formula & space group & system & theory & result \\
\hline
trigonal ZrFe5O3 & P31m & - & DFT-PBEsol & heat of formation -0.8 eV/atom \\
Cs2LiAuF6 & I4/mmm & +2.25% shear strain between [110] and [001] & DFT-r2SCAN & strain-induced change in total energy 0.481 meV per atom; stress in shear 0.392 GPa \\
trigonal Ti2Ru3Sn & P-3m1 & - & DFT-r2SCAN & theoretical minimum direct band gap 0.748 eV \\
monoclinic In2Se2S & Cm & - & rev-vdW-DF2 & theoretical band gap 0.7 eV \\